First-principles data

With r2SCAN, we obtain for Mn3WO6(11-20) [R-3, No. 148] a surface energy of 0.85 J/m2. Calculations on La4PdO8(021) [Cmmm, No. 65] with r2SCAN+U+rVV10 (remark: perhaps lowered by a distortion) yield a surface energy of 1.00 J/m2.